* NbSr$_{3}$NaO$_{6}$ (R$\bar{3}$c): r²SCAN bulk modulus B$_{0}$ 101 GPa
* IrKCl$_{6}$ (F$\bar{4}$3m): r2SCAN+rVV10 bulk modulus B$_{0}$ 17 GPa